Pt2Zn4AlSi [#187], (11-20) surface, 6.3 Å film by r²SCAN -> work function 4.77 eV
CaSnSeS [#119] by B3PW91 -> volume 25.6 Å³/atom
HfZrTiPd2Ni2As4 [#6], point defect Sb_As (8-fold site), 1 in 16 by HSE06 -> calculated energy gap between occupied and unoccupied states 0.000 eV
BaCaCuAl [#160], point defect v_Al^0, 28-atom cell, from the pure elements by TM (remark: doubtful: it includes the strain energy of another functional's geometry) -> formation energy 1.08 eV